Simulation summary

Q: What does hybrid DFT (HSE06) give for a substitutional palladium impurity at the hafnium site in monoclinic hafnia (P21/c) (N↑ − N↓ equivalent to 2 μB at q = +2 and 1 μB at q = +1) (remark: the host also self-traps holes; from an extrapolated curve; such barriers missed their lab check, and real ones can be far lower)?
A: The Marcus hole-capture barrier, q = +1 is 0.12 eV.

Task: estimate the hybrid DFT (HSE06) result for boron in an interstitial position in c-silicon (N↑ − N↓ equivalent to 1 μB at q = 0 and 0 μB at q = -1) (remark: one charge is never the lowest (negative U); such barriers missed their lab check, and real ones can be far lower).
Answer: Marcus electron-capture barrier, q = 0 0.01 eV and Marcus hole-capture barrier, q = -1 0.30 eV